Computed values

[BLYP+U] Ce2O6Zr (No. 164): atomic volume = 13.4 Å3/atom
[PET-MAD-S 1.6 (machine-learned potential)] O3Se3W2 (No. 35): atomic volume = 27.8 Å3/atom
[GFN1-xTB (tight binding)] MoS2Se2W (No. 187) (remark: doubtful: it relaxed to a cell whose proportions differ from the given one's by over 8%): atomic volume = 18.2 Å3/atom
[PET-OMat-S (machine-learned potential)] Al5Co2Ni3 (No. 65): atomic volume = 11.9 Å3/atom